Q: What does TASK give for CTe2 (space group P42/mnm) (remark: doubtful)?
A: The orientationally averaged effective hole mass (harmonic average) is 1.181 mₑ.

Task: estimate the WC result for CaSn2S3 (space group #139) (remark: doubtful: the gap is so narrow that the bands may be inverted).
Answer: orientationally averaged effective hole mass (harmonic average) 0.069 mₑ

Task: estimate the HISS result for AlGaP2Te4Se4 (space group #1) ([100] axis strained uniaxially by -0.5%) (remark: doubtful).
Answer: orientationally averaged effective hole mass (harmonic average) 0.478 mₑ

Q: What does MS-PBEl give for Li6MoO6 (space group #148)?
A: The orientationally averaged effective hole mass (harmonic average) is 2.448 mₑ.

Q: What does DFT-PBEsol give for CsLiZrF6 (space group #149)?
A: The orientationally averaged effective hole mass (harmonic average) is 2.389 mₑ.

Task: estimate the DFT (LDA) result for C2H4N2Te2 (space group #14) (remark: doubtful).
Answer: orientationally averaged effective hole mass (harmonic average) 1.032 mₑ

Q: What does r2SCAN+D4 give for C22H18B2 (space group #14) (at p = 4 GPa)?
A: The orientationally averaged effective hole mass (harmonic average) is 2.259 mₑ.

Task: estimate the DFT-r2SCAN result for Cd6S5Se (space group #160) (at p = 2 GPa).
Answer: orientationally averaged effective hole mass (harmonic average) 0.433 mₑ

Q: What does r2SCAN+D3(BJ) give for C2N2S3 (space group #62) (at p = 6 GPa)?
A: The orientationally averaged effective hole mass (harmonic average) is 1.760 mₑ.

Task: estimate the DFT-PBEsol result for TiSi2O6 (space group #5).
Answer: orientationally averaged effective hole mass (harmonic average) 2.732 mₑ

Task: estimate the DFT-r2SCAN result for CsAg2AuS2 (space group #15) (keeping the RbAg2AuS2 lattice).
Answer: orientationally averaged effective hole mass (harmonic average) 0.513 mₑ

Task: estimate the WC result for SrCaTi4O10 (space group P1) (-1% biaxial strain in the (100) plane) (remark: doubtful).
Answer: orientationally averaged effective hole mass (harmonic average) 4.126 mₑ